Computed values

According to RPBE, the (1 0 0) surface of Sr2HfSnO6 (space group No. 87) (11.3 Å film) has an E_vac − E_VBM of 5.58 eV.
According to DFT-LDA, Sb substituting for Te (next to 3 Cd and 1 Hg) in CdHgTe2 (space group R3m) (1 in 14) (remark: doubtful) has a total spin moment per cell of 0.003 μB and a maximum local spin moment of 0.001 μB.
At the rev-vdW-DF2 level, TiZrCN (space group No. 160) shows an electronic DOS in a window of about ±0.4 eV centered on the Fermi energy of 0.304 states/eV per atom.
At the BLYP+D3 level, Zn2PBr (space group No. 160) shows an average volume per atom of 24.1 Å^3/atom.
According to r2SCAN meta-GGA, the (1 0 0) surface of ordered Zr0.5Ti0.5Sn (space group No. 31) (4.2 Å film) has a calculated band gap Eg of 0.00 eV.
At the MACE-MPA-0+D3(BJ) (machine-learned potential) level, a Ti_i^{0} center in Ba2SnTiO6 (space group No. 38) (30-atom cell, from the pure elements) shows a defect formation enthalpy ΔHf of 4.04 eV.
At the rVV10 level, the (110) surface of chalcopyrite CuInSe2 (space group I-42d) (8.2 Å film) (remark: doubtful: it includes the strain energy of another functional's geometry) shows a surface energy σ of 0.52 J/m².
According to DFT (PBE), the (0 1 0) surface of güggenite (MgCu2O3) (9.5 Å film) has a mean nearest-neighbor separation of 1.966 Å, a height difference between the highest and lowest nuclei in the film of 7.654 Å and a minimum nearest-neighbour distance of 1.910 Å.
Experimentally, CuInSe0.5S1.5 (alloy, I-42d) has a band gap of 1.3 eV (film, spray pyrolysis). At the r2SCAN meta-GGA level, ordered CuInSe0.5S1.5 (space group No. 5) shows a calculated largest gap near EF of 0.296 eV and a calculated highest occupied to lowest unoccupied eigenvalue gap of 0.296 eV.
At the MACE-MPA-0+D3(BJ) (machine-learned potential) level, K2BiNbO6 (space group No. 225) shows a heat of formation of -2.00 eV atom⁻¹.
According to MACE-MPA-0 (machine-learned potential), Cs2AgGaCl6 (space group P-3m1) has a heat of formation of -1.48 eV atom⁻¹.
At the PET-OMat-S (machine-learned potential) level, a V_Mn^{0} center in L21 MnCo2Si (32-atom cell, from the pure elements) shows a defect formation enthalpy ΔHf of 1.23 eV.
At the PET-OMat-S+D3(BJ) (machine-learned potential) level, RbNaHI (space group No. 99) shows an average volume per atom of 32.9 Å^3/atom.
According to DFT (PBE), ordered In0.5Ga0.25Al0.25P (space group No. 38) has an average volume per atom of 23.5 Å^3/atom.
According to DFT-LDA, tetragonal tin monoxide has an electronic DOS in a window of about ±0.2 eV centered on the Fermi energy of 0.032 states/eV per atom.
At the DFT (PBE) level, the (1 1 0) surface of B2 TiCo (space group No. 221) (8.4 Å film) shows a net magnetic moment μ of 0.11 Bohr magnetons per atom.